Simulation summary

Compound  Symmetry  Theory  Remark  Mixing energy relative to K2MnCl4Br2 and Cs2MnCl4Br2 in the I4/mmm structure [meV/atom]
Br2 Cl4 Cs1 K1 Mn1  I-4m2  HSE  doubtful: it includes the strain energy of another functional's geometry  6.691